crystal; system; functional; remark; energy with respect to 0.25 BaTiO3 + 0.75 CaZrO3 in their perovskite phases [meV per formula unit]
perovskite BaTiO3 with 6 Ca for Ba and 6 Zr for Ti in 8 formula units; one quasi-random cell, stress-free; HSE06 on r2SCAN+rVV10 geometries; "not checked against measurements; the perovskite cell's tilts and polarity may come from its cation order"; 122.0